Ni2PtCo3Fe2 (Pmm2) was studied in MACE-MPA-0 (machine-learned potential), where its lowest q = 0 optical phonon frequency ν_opt (minus sign if imaginary) equals 105.4 1/cm.

CdZnCs2As2 (P-4m2) was studied in PET-OMat-S (machine-learned potential), where its lowest q = 0 optical phonon frequency ν_opt (minus sign if imaginary) equals 29.82 1/cm.

Ta2Co3NiSi4 (C222) was studied in DFT (PBEsol), where its lowest q = 0 optical phonon frequency ν_opt (minus sign if imaginary) equals 96.58 1/cm.

Fe2Zr2GeSb (I-42d) was studied in MACE-MPA-0 (machine-learned potential), where its lowest q = 0 optical phonon frequency ν_opt (minus sign if imaginary) equals 83.56 1/cm.

AlBN2 (R3m) was studied in r2SCAN meta-GGA, where its lowest q = 0 optical phonon frequency ν_opt (minus sign if imaginary) equals 317.3 1/cm.

Within DFT (PBEsol), PtU (Cmcm) ((001) in-plane biaxial strain of +3.6%, no out-of-plane cell relaxation) (remark: doubtful: a label or description may not fit the structure that was computed) is found to have a lowest q = 0 optical phonon frequency ν_opt (minus sign if imaginary) of 34.84 1/cm.

Within MACE-MPA-0 (machine-learned potential), AuAgNi2W2 (Imma) is found to have a lowest q = 0 optical phonon frequency ν_opt (minus sign if imaginary) of 33.02 1/cm.

In3AuP2Te2 (P-4m2) was studied in N12, where its lowest q = 0 optical phonon frequency ν_opt (minus sign if imaginary) equals 19.90 1/cm.